PBEsol run on cadmium tin arsenide [#166], As_Sn (q = 0) defect, 28-atom cell finished: density of states within about 0.4 eV of the Fermi energy = 0.508 states/eV per atom
r2SCAN+rVV10 run on V₃Cr [#225], Ta_V defect (next to 4 Cr and 4 V), 1 in 24 finished: density of states within about 0.4 eV of the Fermi energy = 1.335 states/eV per atom
PBEsol run on NaCu2 [Fd-3m], La substituting for Na, 1 in 8 finished: density of states within about 0.4 eV of the Fermi energy = 0.347 states/eV per atom
PBEsol run on MnCoNi₆ [#123], Vac_Ni (q = 0) defect (next to 4 Co and 8 Ni), 32-atom cell finished: density of states within about 0.4 eV of the Fermi energy = 1.206 states/eV per atom, spin polarisation of the electronic states near the Fermi level = -43.19 %, total spin magnetic moment of the cell = 34.67 μB, maximum atom-resolved spin moment = 3.256 μB
r2SCAN run on WMoSi₂C₄ [#156], Al_Si defect (site 1 of 2), 1 in 8 finished: density of states within about 0.4 eV of the Fermi energy = 0.384 states/eV per atom
PBEsol run on Hf₈C₅ [#166], Ti_Hf defect (3-fold site), 1 in 16 finished: density of states within about 0.4 eV of the Fermi energy = 0.406 states/eV per atom
PBE+D3(BJ) run on ZrSnSe₃Te [#156], Bi_Sn defect, 1 in 4 finished: density of states within about 0.4 eV of the Fermi energy = 0.256 states/eV per atom
AM05 run on Ti2Rh [I4/mcm], Ag substituting for Rh, 25% Ag finished: density of states within about 0.4 eV of the Fermi energy = 1.573 states/eV per atom
GFN1-xTB (tight binding) run on Ge₃Si₂C [#44], Bi_Ge defect (next to 2 C), 16.7% Bi finished: density of states within about 0.4 eV of the Fermi energy = 0.212 states/eV per atom
PBE run on Ta3Nb2WC6 [P-62m] finished: density of states within about 0.4 eV of the Fermi energy = 0.698 states/eV per atom
PBEsol run on SnPbGe2 [Pmm2], In substituting for Sn, 25% In finished: density of states within about 0.4 eV of the Fermi energy = 0.240 states/eV per atom
PBE run on YAuCu₄ [#216], Hf_Y defect, 1 in 4 finished: density of states within about 0.4 eV of the Fermi energy = 0.469 states/eV per atom
TPSS run on LiFeP [P4/nmm], Cr substituting for Fe, 12.5% Cr finished: density of states within about 0.4 eV of the Fermi energy = 0.483 states/eV per atom, spin polarisation of the electronic states near the Fermi level = -27.59 %, total spin magnetic moment of the cell = 4.038 μB, maximum atom-resolved spin moment = 1.381 μB
PBEsol run on TaW₂N₃ [#38], C_N defect (next to 6 W), under -1.5% of biaxial strain in the (100) plane ({0001} on the underlying hexagonal axes), 6.67% C finished: density of states within about 0.4 eV of the Fermi energy = 0.392 states/eV per atom
LDA run on HfTa₃Se₇O [#25] finished: density of states within about 0.4 eV of the Fermi energy = 0.430 states/eV per atom
PBE+D3(BJ) run on Al6SiGe [P-6m2] finished: density of states within about 0.4 eV of the Fermi energy = 0.435 states/eV per atom, excess enthalpy over a mechanical mixture of P63/mmc Al₃Ge and P63/mmc Al₃Si = 4.815 meV atom⁻¹
PBEsol run on Co₂NiSi₆ [#164] finished: density of states within about 0.4 eV of the Fermi energy = 0.225 states/eV per atom
r2SCAN run on WC-type NbN [P-6m2], neutral N vacancy, 36-atom cell (remark: doubtful) finished: density of states within about 0.4 eV of the Fermi energy = 0.181 states/eV per atom
r2SCAN+rVV10 run on Sn₄S₅Te₂Se [#6] finished: density of states within about 0.4 eV of the Fermi energy = 0.151 states/eV per atom
PBEsol run on Pd₄SeO₃ [#121] finished: density of states within about 0.4 eV of the Fermi energy = 0.312 states/eV per atom, excess enthalpy over a mechanical mixture of P42/mmc PdO and P42/mmc PdSe = 120.2 meV atom⁻¹
revPBE run on WReO6 [Pmma], As substituting for O (site 1 of 5), 8.33% As finished: density of states within about 0.4 eV of the Fermi energy = 0.204 states/eV per atom
PBEsol run on Sn₃Ag₄In₅ [#8] finished: density of states within about 0.4 eV of the Fermi energy = 0.380 states/eV per atom
LDA run on Si₄Ge₃C [#215], Al_Si defect, 6.25% Al (remark: doubtful) finished: density of states within about 0.4 eV of the Fermi energy = 0.155 states/eV per atom
r2SCAN+rVV10 run on CoNiGe₂ [#26], Li_Co defect, 25% Li finished: density of states within about 0.4 eV of the Fermi energy = 0.347 states/eV per atom